{"compound": "MoP2O7", "space_group": "#5", "method": "r2SCAN+U", "shear modulus μ [GPa]": 50, "elastic modulus [GPa]": 134}